Computed values

Crystal & System & Theory & Remark & Result \\
\hline
beta-Si$_3$N$_4$ (0001) surface bearing 6.0 NH$_2$ and 6.0 NH per nm² & etch step (*N)2(*NH)SiF + H2(g) → (*N)2SiHF···*NH2 (H2 adding across the Si-N back bond (to *NH)), 1.50 nm² surface cell & transition-state theory on r2SCAN+rVV10 & this method missed its lab check on barriers & log10 of the rate of crossing the barrier in s⁻¹ (from the gas at 1 Torr, per free site, 25 °C) -41.0; log10 of the rate of crossing the barrier in s⁻¹ (from the gas at 1 Torr, per free site, 250 °C) -21.8; log10 of the rate of crossing the barrier in s⁻¹ (from the gas at 1 Torr, per free site, 600 °C) -11.6 \\
clean Ge(111)-2×2 with adatoms & reaction PH3(g) → PH2* + H* (dissociative adsorption; PH2 goes to the Ge rest atom and H to the Ge adatom) at an adatom and the nearest rest atom (bare Ge and bare Ge), 1.66 nm² cell & transition-state theory on rev-vdW-DF2//r2SCAN+rVV10 & r2SCAN+rVV10 missed its lab check on barriers & log10 of the rate of crossing the barrier in s⁻¹ (from the gas at 1 Torr, per free site, 300 °C) 0.2; log10 of the rate of crossing the barrier in s⁻¹ (from the gas at 1 Torr, per free site, 400 °C) 0.5; log10 of the rate of crossing the barrier in s⁻¹ (from the gas at 1 Torr, per free site, 500 °C) 0.8 \\
bare α-quartz SiO2(0001), closed by siloxane bridges & etch step (*O)4Si + H2O(g) → (*O)3Si(OH) + *OH (H2O breaking the Si-O back bond), 1.44 nm² surface cell & transition-state theory on HSE06-D3(BJ)//r2SCAN+rVV10 with a ωB97M-V cluster correction & r2SCAN+rVV10 missed its lab check on barriers; a higher saddle may lie on the way & log10 of the rate of crossing the barrier in s⁻¹ (from the gas at 1 Torr, per free site, 25 °C) -38.5; log10 of the rate of crossing the barrier in s⁻¹ (from the gas at 1 Torr, per free site, 250 °C) -21.4; log10 of the rate of crossing the barrier in s⁻¹ (from the gas at 1 Torr, per free site, 600 °C) -12.2; log10 of the rate constant of crossing the barrier in s⁻¹ (from the adsorbed state, 25 °C) -32.7; log10 of the rate constant of crossing the barrier in s⁻¹ (from the adsorbed state, 250 °C) -14.8 \\
clean Si$_{0.5}$Ge$_{0.5}$(001)-(2×1) with a$_{in}$-plane = a_Si (ε = −2.0%) & reaction PH3(g) → PH2* + H* (dissociative adsorption) at the two atoms of one dimer (bare Si and bare Si), 2.36 nm² surface cell & transition-state theory on r2SCAN+rVV10 & this method missed its lab check on barriers; one random arrangement of the alloy & log10 of the rate of crossing the barrier in s⁻¹ (from the gas at 1 Torr, per free site, 800 °C) 4.5; log10 of the rate of crossing the barrier in s⁻¹ (from the gas at 1 Torr, per free site, 1000 °C) 4.2; log10 of the rate constant of crossing the barrier in s⁻¹ (from the adsorbed state, 400 °C) 6.5; log10 of the rate constant of crossing the barrier in s⁻¹ (from the adsorbed state, 600 °C) 7.9; log10 of the rate constant of crossing the barrier in s⁻¹ (from the adsorbed state, 800 °C) 8.7; log10 of the rate constant of crossing the barrier in s⁻¹ (from the adsorbed state, 1000 °C) 9.3 \\
Si(111), with one Cl on each top Si atom & etch step Cl(g) → Cl (on the site's own Si), with the surface's Si-Si and Si-Si (the named bond) parted (the first reaction of Cl• near the Si-Si back bond of (*Si)2SiCl2; once the site has reacted with 1 Cl2), 1.15 nm² cell & transition-state theory on HSE06-D3(BJ)//r2SCAN+rVV10 & this method missed its lab check on barriers; an adsorbed atom starts beneath the surface; another bond may react more easily; includes the strain of a crowded layer; semilocal DFT tends to lower or remove radicals' barriers; without the halogen atom's spin-orbit coupling & log10 of the rate of crossing the barrier in s⁻¹ (from the gas at 1 Torr, per free site, 25 °C) 1.4; log10 of the rate of crossing the barrier in s⁻¹ (from the gas at 1 Torr, per free site, 250 °C) 2.5; log10 of the rate of crossing the barrier in s⁻¹ (from the gas at 1 Torr, per free site, 600 °C) 3.2 \\
fluorinated α-Al$_2$O$_3$ (0001) surface with an F coverage of 15.3 nm⁻² & ligand transfer F* + GeCl4 → Cl* + GeFCl3, which hands Cl to a top Al atom (originally bonded to 3 O and 3 F), 1.37 nm² surface cell & transition-state theory on ωB97M-V//r2SCAN+rVV10 & r2SCAN+rVV10 missed its lab check on barriers; a lower path may exist; a surface atom is also pulled from its site & log10 of the rate of crossing the barrier in s⁻¹ (from the gas at 1 Torr, per free site, 150 °C) -35.4; log10 of the rate of crossing the barrier in s⁻¹ (from the gas at 1 Torr, per free site, 250 °C) -28.3; log10 of the rate of crossing the barrier in s⁻¹ (from the gas at 1 Torr, per free site, 350 °C) -23.4; log10 of the rate constant of crossing the barrier in s⁻¹ (from the adsorbed state, 150 °C) -27.6; log10 of the rate constant of crossing the barrier in s⁻¹ (from the adsorbed state, 250 °C) -19.9; log10 of the rate constant of crossing the barrier in s⁻¹ (from the adsorbed state, 350 °C) -14.7 \\
β-ZrF$_4$(100) bearing one additional ZrF$_4$ unit & ligand transfer F* + SiHCl(CH3)2 → Cl* + SiHF(CH3)2, which hands Cl to the added Zr atom (originally bonded to 6 F), 1.54 nm² surface cell & transition-state theory on RPBE//r2SCAN+rVV10 & r2SCAN+rVV10 missed its lab check on barriers; a lower path may exist & log10 of the rate of crossing the barrier in s⁻¹ (from the gas at 1 Torr, per free site, 150 °C) -11.1; log10 of the rate of crossing the barrier in s⁻¹ (from the gas at 1 Torr, per free site, 250 °C) -9.0; log10 of the rate of crossing the barrier in s⁻¹ (from the gas at 1 Torr, per free site, 350 °C) -7.6 \\
fluorinated m-HfO$_2$($\bar{1}$11), F areal density 18.3 × 10¹⁴ cm⁻² & ligand transfer F* + AlCl(CH3)2 → CH3* + AlFCl(CH3), which hands CH3 to a top Hf atom (originally bonded to 5 F and 3 O; already with 2 CH3 in place of as many F), 1.31 nm² surface cell & transition-state theory on HSE06-D3(BJ)//r2SCAN+rVV10 & r2SCAN+rVV10 missed its lab check on barriers; a higher saddle may lie on the way; a surface atom is also pulled from its site; the barrier may be largely the molecule's release from another site; the products lie above the transition state; the starting surface has a lower form; the surface is metastable, as it has a lower form & log10 of the rate of crossing the barrier in s⁻¹ (from the gas at 1 Torr, per free site, 350 °C) -0.5; log10 of the rate constant of crossing the barrier in s⁻¹ (from the adsorbed state, 150 °C) -4.2; log10 of the rate constant of crossing the barrier in s⁻¹ (from the adsorbed state, 250 °C) -1.1; log10 of the rate constant of crossing the barrier in s⁻¹ (from the adsorbed state, 350 °C) 1.0 \\
(0001)-oriented GaN with an otherwise H-terminated surface and one Si in place of the nearest top atom of the same kind that is not bound to the reacting site & reaction NH3(g) + CH3* → NH2* + CH4(g) (exchange with a surface group; the molecule's H atom bonds to the surface group's C atom, and the rest of the molecule stays on the surface) at a surface Ga atom, H coverage of 3/4 monolayer, adjacent Ga-H group, surface supercell of 1.05 nm² & transition-state theory on ωB97M-V//r2SCAN+rVV10 & not checked against measurements & log10 of the rate of crossing the barrier in s⁻¹ (from the gas at 1 Torr, per free site, 700 °C) 3.5; log10 of the rate of crossing the barrier in s⁻¹ (from the gas at 1 Torr, per free site, 900 °C) 3.3; log10 of the rate of crossing the barrier in s⁻¹ (from the gas at 1 Torr, per free site, 1100 °C) 3.2; log10 of the rate constant of crossing the barrier in s⁻¹ (from the adsorbed state, 700 °C) 4.8; log10 of the rate constant of crossing the barrier in s⁻¹ (from the adsorbed state, 900 °C) 6.2; log10 of the rate constant of crossing the barrier in s⁻¹ (from the adsorbed state, 1100 °C) 7.1 \\
delta-ZnCl$_2$ (100) & ligand transfer Cl* + Al(CH3)3 → CH3* + AlCl(CH3)2, which hands CH3 to a top Zn atom (originally bonded to 4 Cl), 1.82 nm² surface cell & transition-state theory on ωB97M-V//r2SCAN+rVV10 & r2SCAN+rVV10 missed its lab check on barriers; the products lie above the transition state & log10 of the rate of crossing the barrier in s⁻¹ (from the gas at 1 Torr, per free site, 150 °C) -0.3; log10 of the rate of crossing the barrier in s⁻¹ (from the gas at 1 Torr, per free site, 250 °C) -0.3; log10 of the rate of crossing the barrier in s⁻¹ (from the gas at 1 Torr, per free site, 350 °C) -0.4; log10 of the rate constant of crossing the barrier in s⁻¹ (from the adsorbed state, 150 °C) 6.2; log10 of the rate constant of crossing the barrier in s⁻¹ (from the adsorbed state, 250 °C) 7.1; log10 of the rate constant of crossing the barrier in s⁻¹ (from the adsorbed state, 350 °C) 7.8 \\
otherwise H-covered 4H-SiC(0001) with bilayer steps & reaction SiH2Cl2(g) → SiHCl2* + H* (dissociative adsorption; SiHCl2 goes to the C atom and H to the Si atom) at an atom of a step's edge and a top atom bonded to it (bare C and bare Si), 2.62 nm² cell & transition-state theory on RPBE//r2SCAN+rVV10 & r2SCAN+rVV10 missed its lab check on barriers & log10 of the rate of crossing the barrier in s⁻¹ (from the gas at 1 Torr, per free site, 1100 °C) -0.5; log10 of the rate of crossing the barrier in s⁻¹ (from the gas at 1 Torr, per free site, 1350 °C) -0.2; log10 of the rate of crossing the barrier in s⁻¹ (from the gas at 1 Torr, per free site, 1600 °C) 0.1 \\
clean Si(001)-(2×1) surface with a nearby As atom in the nearest equivalent top site without a bond to the reaction site & reaction PH3(g) → PH2* + H* (dissociative adsorption) at the two atoms of one dimer (bare Si and bare Si), 2.36 nm² surface cell & transition-state theory on r2SCAN+rVV10 & this method missed its lab check on barriers & log10 of the rate of crossing the barrier in s⁻¹ (from the gas at 1 Torr, per free site, 1000 °C) 4.5 \\
fluorinated (10$\bar{1}$0)-oriented wurtzite ZnO, fluorine areal density 11.9×10¹⁴ cm⁻² & ligand transfer F* + SOCl2 → Cl* + SOFCl, which hands Cl to a top Zn atom (originally bonded to 4 F and 1 O), 1.34 nm² surface cell & transition-state theory on rev-vdW-DF2//r2SCAN+rVV10 & r2SCAN+rVV10 missed its lab check on barriers; the products lie above the transition state; the surface is metastable, as it has a lower form & log10 of the rate of crossing the barrier in s⁻¹ (from the gas at 1 Torr, per free site, 150 °C) -3.9; log10 of the rate of crossing the barrier in s⁻¹ (from the gas at 1 Torr, per free site, 250 °C) -3.1; log10 of the rate of crossing the barrier in s⁻¹ (from the gas at 1 Torr, per free site, 350 °C) -2.5; log10 of the rate constant of crossing the barrier in s⁻¹ (from the adsorbed state, 150 °C) 5.2; log10 of the rate constant of crossing the barrier in s⁻¹ (from the adsorbed state, 250 °C) 6.6; log10 of the rate constant of crossing the barrier in s⁻¹ (from the adsorbed state, 350 °C) 7.5 \\
clean GaN(000$\bar{1}$) 2x2, Ga adatom model & reaction N2H4(g) → NH2* + NH2* (dissociative adsorption; NH2 goes to the N rest atom and NH2 to the Ga adatom) at an adatom and the nearest rest atom (bare Ga and bare N), 1.05 nm² surface cell & transition-state theory on rev-vdW-DF2//r2SCAN+rVV10 & r2SCAN+rVV10 missed its lab check on barriers & log10 of the rate of crossing the barrier in s⁻¹ (from the gas at 1 Torr, per free site, 700 °C) 3.6; log10 of the rate of crossing the barrier in s⁻¹ (from the gas at 1 Torr, per free site, 900 °C) 3.4; log10 of the rate of crossing the barrier in s⁻¹ (from the gas at 1 Torr, per free site, 1100 °C) 3.2; log10 of the rate constant of crossing the barrier in s⁻¹ (from the adsorbed state, 700 °C) 7.0; log10 of the rate constant of crossing the barrier in s⁻¹ (from the adsorbed state, 900 °C) 8.0; log10 of the rate constant of crossing the barrier in s⁻¹ (from the adsorbed state, 1100 °C) 8.7 \\